Computed values

LaY3In2, (110) film, about 9 Å thick ({10-10} on the underlying hexagonal axes), with Ga for the outermost In; r2SCAN meta-GGA; electron work function: 3.41 eV
Hf$_2$Y$_4$As$_3$P$_3$ in No. 8; r2SCAN meta-GGA; average distance from P to its 6 nearest neighbors: 2.781 Å; average distance from As to its 6 nearest neighbors: 2.808 Å